With MS0, we obtain for Cr$_{8}$Co in I4/mmm a net spin moment of 0.25 μB/atom.

With PBEsol, we obtain for FePb in P6/mmm (magnetic ordering: UUD) a net spin moment of 0.29 μB/atom.

With r²SCAN+rVV10, we obtain for Mn$_{3}$Cr$_{5}$Fe$_{3}$Si$_{5}$ in R3m (-3% (0001) biaxial strain) a net spin moment of 0.81 μB/atom.

With HSE06, we obtain for Gd$_{2}$CN$_{2}$O$_{2}$ in P$\bar{3}$m1 (-0.75% (0001) biaxial strain) a net spin moment of 2.00 μB/atom.

With HSE06, we obtain for Fe3Ir2PdNi6 in Pmm2 (on the lattice of Fe3Co2PdNi6) a net spin moment of 1.38 μB/atom.

Calculations on GdMnTiSn2 in I-4m2 with mBEEF (remark: not the ground state; doubtful) yield a net spin moment of 1.73 μB/atom.

Calculations on RhCo2Ni8 in C2/m (-2.4% biaxial strain in the (010) plane) with vdW-DF-cx yield a net spin moment of 0.84 μB/atom.

With LDA+U, we obtain for FeS$_{6}$F$_{2}$ in P$\bar{1}$ (spin-polarized, FM) a net spin moment of 0.44 μB/atom.

With LDA, we obtain for CrFCl$_{2}$ in Immm a net spin moment of 0.75 μB/atom.

Measurements on unstrained NiPt (disordered, Fm-3m) find a saturation moment per atom of 0.25 μB (disordered, vibrating sample magnetometer). Calculations on L10 NiPt in P4/mmm (sheared by +1.5% between the [001] and [100] axes) with PBEsol yield a net spin moment of 0.47 μB/atom.

With optB86b-vdW, we obtain for V$_{3}$Se$_{2}$Te$_{4}$ in P$\bar{6}$m2 a net spin moment of 0.29 μB/atom.

Calculations on W3VCrN5 in R3m with PBEsol (remark: not the ground state) yield a net spin moment of 0.29 μB/atom.

Calculations on FeAl$_{5}$ in P$\bar{6}$2m (spin-polarized, FM) with r2SCAN yield a net spin moment of 0.13 μB/atom.

With HSE06, we obtain for Sc4ZrFe5 in P4/mmm (at 6 GPa) (remark: doubtful) a net spin moment of 1.17 μB/atom.

Calculations on NiAgPd$_{2}$Au$_{2}$ in P3m1 with SCAN+rVV10 yield a net spin moment of 0.12 μB/atom.

With HISS, we obtain for RuNi$_{3}$Cu$_{4}$ in Cmm2 a net spin moment of 0.60 μB/atom.